Computed values

1. K4Li2AlGaP4 (I222): r2SCAN theoretical minimum direct energy gap 2.281 eV
2. NiGe3S4 (Pmmm, #47): r2SCAN average DOS within approximately ±0.2 eV of the Fermi level 0.250 states/eV per atom, DOS spin polarization near E_F -27.60 %, maximum atom-resolved spin moment 1.233 μB
3. Zn3Al2S5Se (R3, #146), biaxially strained by +2% in the (0001) plane: HSE06 out-of-plane strain normal to (0001) -1.051 %
4. Zn3N2 (Fmmm, #69), -2.4% strain applied along the [001] axis: r2SCAN average DOS within approximately ±0.2 eV of the Fermi level 0.052 states/eV per atom, elastic strain energy 6.232 meV/atom, uniaxial normal stress (compression negative) -7.593 GPa
5. Sc5C3N (P6_3mc, #186): PBEsol bulk modulus 125 GPa
6. Hf2Mn (C2/m, #12): r2SCAN (remark: doubtful: a missing or small moment may come from starting with too little spin, or none) average DOS within approximately ±0.2 eV of the Fermi level 1.052 states/eV per atom
7. Y2ScAlO6 (R-3, #148), -0.8% strain applied along the [0001] axis: PBEsol V/N 11.2 Å3/atom
8. Mn2N (Pnnm, #58), biaxially strained by +2% in the (001) plane: HSE06 maximum atom-resolved spin moment 3.413 μB; vs observed: unstrained Mn2N (orthorhombic, Pbcn): ordered moment = 1.6 μB (for Mn, 120 K)